Computed values

r2SCAN+SOC predicts that tetragonal Mg<sub>2</sub>AgGaTe<sub>4</sub> (space group I-42m) (uniaxial [001] strain of +3%) has a strain energy per atom of 2.365 meV atom⁻¹ and a stress along the uniaxial loading direction (positive for tension) of 0.819 GPa.
PET-OMat-S+D3(BJ) (machine-learned potential) predicts that tetragonal CuAl<sub>3</sub>P<sub>2</sub>Se<sub>2</sub> (space group P-4m2) (under biaxial strain of +2% in the (001) plane, other dimensions fixed) has a strain energy per atom of 8.817 meV atom⁻¹ and an average in-plane normal stress (+ tensile, − compressive) of 3.259 GPa.